## Sr2CoMnO6 in #139
r²SCAN+U results
C_abs/V of a small sphere in water (400–700 nm): 18 μm²/μm³
C_abs/V of a small sphere in water (700–1350 nm): 16 μm²/μm³

## Pd5Sn7 in #107
r²SCAN results
C_abs/V of a small sphere in water (400–700 nm): 16 μm²/μm³
C_abs/V of a small sphere in water (700–1350 nm): 3.7 μm²/μm³

## Mn2RuSi in F-43m
r²SCAN results
C_abs/V of a small sphere in water (400–700 nm): 11 μm²/μm³
C_abs/V of a small sphere in water (700–1350 nm): 4.5 μm²/μm³

## Hf6PdIn2 in #189
r²SCAN results
C_abs/V of a small sphere in water (400–700 nm): 16 μm²/μm³
C_abs/V of a small sphere in water (700–1350 nm): 5.8 μm²/μm³

## Cr2MnCo in #216
r²SCAN results
C_abs/V of a small sphere in water (400–700 nm): 8.3 μm²/μm³
C_abs/V of a small sphere in water (700–1350 nm): 2.7 μm²/μm³

## RhPd3Ge2 in #26
r²SCAN results
C_abs/V of a small sphere in water (400–700 nm): 15 μm²/μm³
C_abs/V of a small sphere in water (700–1350 nm): 4.7 μm²/μm³

## Ba2PdZn6Ga in #166
r²SCAN results
C_abs/V of a small sphere in water (400–700 nm): 18 μm²/μm³
C_abs/V of a small sphere in water (700–1350 nm): 4.9 μm²/μm³

## YbCuAl in #189
r²SCAN results
C_abs/V of a small sphere in water (400–700 nm): 21 μm²/μm³
C_abs/V of a small sphere in water (700–1350 nm): 5.3 μm²/μm³

## Zr2Rh2In in #127
r²SCAN results
C_abs/V of a small sphere in water (400–700 nm): 13 μm²/μm³
C_abs/V of a small sphere in water (700–1350 nm): 5.4 μm²/μm³

## Pd8Ga2Si in #12
r²SCAN results
C_abs/V of a small sphere in water (400–700 nm): 19 μm²/μm³
C_abs/V of a small sphere in water (700–1350 nm): 5.3 μm²/μm³

## Nb6MoRh in #200
r²SCAN results
C_abs/V of a small sphere in water (400–700 nm): 9.9 μm²/μm³
C_abs/V of a small sphere in water (700–1350 nm): 2.8 μm²/μm³

## half-Heusler NiZnSb
r²SCAN results
C_abs/V of a small sphere in water (400–700 nm): 12 μm²/μm³
C_abs/V of a small sphere in water (700–1350 nm): 11 μm²/μm³

## ScGa6Al2 in #14
r²SCAN results
C_abs/V of a small sphere in water (400–700 nm): 8.1 μm²/μm³
C_abs/V of a small sphere in water (700–1350 nm): 2.1 μm²/μm³

## Mg3HfZn4 in I4/mmm
r²SCAN results
C_abs/V of a small sphere in water (400–700 nm): 12 μm²/μm³
C_abs/V of a small sphere in water (700–1350 nm): 4.0 μm²/μm³

## Y2FeCo3 in #194
r²SCAN results
C_abs/V of a small sphere in water (400–700 nm): 15 μm²/μm³
C_abs/V of a small sphere in water (700–1350 nm): 4.4 μm²/μm³

## La8AgGa2 in #12
r²SCAN results
C_abs/V of a small sphere in water (400–700 nm): 16 μm²/μm³
C_abs/V of a small sphere in water (700–1350 nm): 3.9 μm²/μm³

## MgTiPd2Cu2Al2 in #115
r²SCAN results
C_abs/V of a small sphere in water (400–700 nm): 13 μm²/μm³
C_abs/V of a small sphere in water (700–1350 nm): 6.6 μm²/μm³

## CaPd3PtB in #191
r²SCAN results
C_abs/V of a small sphere in water (400–700 nm): 17 μm²/μm³
C_abs/V of a small sphere in water (700–1350 nm): 5.9 μm²/μm³

## YPd2Au4 in #139
r²SCAN results
C_abs/V of a small sphere in water (400–700 nm): 21 μm²/μm³
C_abs/V of a small sphere in water (700–1350 nm): 4.3 μm²/μm³

## Sr2ZnIn in #123
r²SCAN results
C_abs/V of a small sphere in water (400–700 nm): 31 μm²/μm³
C_abs/V of a small sphere in water (700–1350 nm): 7.3 μm²/μm³

## PtCu2Zn in #119
r²SCAN results
C_abs/V of a small sphere in water (400–700 nm): 20 μm²/μm³
C_abs/V of a small sphere in water (700–1350 nm): 4.2 μm²/μm³

## TiRhIrGe in #119
r²SCAN results
C_abs/V of a small sphere in water (400–700 nm): 7.0 μm²/μm³
C_abs/V of a small sphere in water (700–1350 nm): 2.8 μm²/μm³

## Bi2Cu2InO4Te2 in #139
r²SCAN+rVV10 results
C_abs/V of a small sphere in water (400–700 nm): 5.1 μm²/μm³
C_abs/V of a small sphere in water (700–1350 nm): 11 μm²/μm³

## Y2CuSn in #38
r²SCAN results
C_abs/V of a small sphere in water (400–700 nm): 22 μm²/μm³
C_abs/V of a small sphere in water (700–1350 nm): 6.5 μm²/μm³

## Hf2PdCu3Al2 in #156
r²SCAN results
C_abs/V of a small sphere in water (400–700 nm): 13 μm²/μm³
C_abs/V of a small sphere in water (700–1350 nm): 6.3 μm²/μm³

## Ag3InGa2 in #59
r²SCAN results
C_abs/V of a small sphere in water (400–700 nm): 9.2 μm²/μm³
C_abs/V of a small sphere in water (700–1350 nm): 2.8 μm²/μm³

## Ag3Au12In in #187
r²SCAN results
C_abs/V of a small sphere in water (400–700 nm): 30 μm²/μm³
C_abs/V of a small sphere in water (700–1350 nm): 1.6 μm²/μm³

## Mn4GaSiC2 in #187
r²SCAN results
C_abs/V of a small sphere in water (400–700 nm): 12 μm²/μm³
C_abs/V of a small sphere in water (700–1350 nm): 3.7 μm²/μm³

## Zr2PdCu3In2 in #115
r²SCAN results
C_abs/V of a small sphere in water (400–700 nm): 14 μm²/μm³
C_abs/V of a small sphere in water (700–1350 nm): 6.3 μm²/μm³

## IrCuGa3 in #12
r²SCAN results
C_abs/V of a small sphere in water (400–700 nm): 14 μm²/μm³
C_abs/V of a small sphere in water (700–1350 nm): 6.4 μm²/μm³

## Ba2DyReO6 in #225
r²SCAN results
C_abs/V of a small sphere in water (400–700 nm): 0.27 μm²/μm³
C_abs/V of a small sphere in water (700–1350 nm): 9.7 μm²/μm³

## Pd7AgP2 in #139
r²SCAN results
C_abs/V of a small sphere in water (400–700 nm): 19 μm²/μm³
C_abs/V of a small sphere in water (700–1350 nm): 5.6 μm²/μm³